DFT results

With PBEsol, we obtain for As3B8P5 [Cm] an energy of mixing ΔE_mix (reference states: BP and BAs, both in space group P63mc) of 9.876 meV atom⁻¹ and a hole effective mass m_h* harmonically averaged over directions of 0.341 m₀. Calculations on AsB2P [Pmc2_1] with MS1 yield an energy of mixing ΔE_mix (reference states: BP and BAs, both in space group P63mc) of 8.028 meV atom⁻¹.